Crystal & System & Method & Remark & Result \\
\hline
Ge dangling bond back-bonded to two Ge and one O near the HfO$_{2}$/Ge(001) interface & 0.4 Å into the Ge from interface 2, the lower (001) face of Ge against HfO2, total charge 0, reaction: Ge• + H2 → Ge-H + H & r²SCAN+rVV10 & one path at one site in one model; the released atom ends up bonded, not free; the start is hardly a minimum; more than one step, with one saddle converged; not checked against measurements & forward barrier 0.02 eV \\
gas-phase reaction HMe-amd → CH3NCCH2 + CH3NH2 & HMe-amd: N,N'-dimethylacetamidine & ωB97M-V//PBE0-D3(BJ) & this method missed its lab check on main-group barriers & activation enthalpy at 298 K (one step) 314.4 kJ/mol \\
SiO$_{2}$/Si(110) stack & Si atom (bonded to 3 Si at 2.35 to 2.41 Å; 3.5 Å from the defect's centre; 8.4 Å into the Si from the interface) at a Si vacancy (charge -2; 6.7 Å into the Si from the interface) in a stack & HSE06 ΔSCF & atoms' shifts narrowly missed their lab check; one small model of the interface; the frozen core made Si's shifts 12% too large in test molecules & core-level Si 2p binding-energy shift (relative to the same atom without the defect) -0.99 eV \\
pair of neutral Ag and Re atoms in vacuum & zero of energy at infinitely separated atoms, lowest electronic state obtained & scalar-relativistic Hartree-Fock & not checked against measurements; lacks spin-orbit coupling, which matters here & interaction energy (1.1 Å apart) 163.4 eV; interaction energy (1.2 Å apart) 105.5 eV; interaction energy (1.3 Å apart) 69.90 eV; interaction energy (1.4 Å apart) 47.54 eV; interaction energy (1.5 Å apart) 32.54 eV; interaction energy (1.6 Å apart) 22.65 eV \\